We ran r²SCAN on HSE06 geometries on Mg on Si's site in 4H-SiC (P63mc) (4H polytype, charge 0, spin 1, on the quasi-cubic site of Si, about Cs symmetry, nucleus: C with 3 Si at 1.85 to 1.86 Å and 1 Mg at 2.15 Å, with the most spin) (remark: in a test radical the isotropic part was over 25% off the all-electron value) and found that its isotropic ¹³C hyperfine coupling a is 34.0 MHz and its axial ¹³C hyperfine coupling b (A∥ = a + 2b) is 22.2 MHz.